DFT results

[r2SCAN] Os1 Pa4 Rh3 in Pmm2: mean imaginary part of the interband dielectric function from 800 to 2500 nm = 36